DFT results

| crystal | space group | case | theory | remark | result |
|---|---|---|---|---|---|
| 3C-SiC | #216 | interstitial silicon, 3C polytype, charge +1, spin 1/2, about Cs symmetry, nucleus: Si with 4 C at 1.85 to 1.97 Å and 1 Si at 2.48 Å, 2.48 Å from the atom with the most spin, mean of 2 alike | PBEsol on HSE06 geometries | this charge is never the stable one; the state is in doubt | local spin population from Voronoi analysis 0.035 electrons |
| diamond cubic Si | #227 | nickel interstitial defect next to a substitutional aluminum atom, charge 0, spin 1/2, about Cs symmetry, nucleus: Si with 1 Ni at 2.32 Å and 4 Si at 2.35 to 2.45 Å, 2.32 Å from the atom with the most spin | HSE06 | - | local spin population from Voronoi analysis 0.067 electrons; net s-electron spin within the atom's projector augmented-wave sphere 0.002 electrons; integrated p spin density inside the atomic PAW sphere 0.031 electrons; d-orbital spin population in the atom's PAW sphere -0.002 electrons |
| monoclinic Ga2O3 | - | interstitial oxygen next to interstitial oxygen, charge -1, spin 1/2, about Ci symmetry, nucleus: Ga with 5 O at 1.84 to 1.98 Å, 1.97 Å from the atom with the most spin, mean of 2 alike | DD-PBE0 on HSE06 geometries | this charge is never the stable one | local spin population from Voronoi analysis -0.004 electrons |
| zinc-blende GaAs | F-43m | vacancy of Ga, charge -2, spin 1/2, about C3v symmetry, nucleus: Ga with 4 As at 2.45 to 2.46 Å, 6.21 Å from the atom with the most spin, mean of 3 alike | DD-PBE0 on HSE06 geometries | sensitive to the k-mesh | local spin population from Voronoi analysis 0.008 electrons |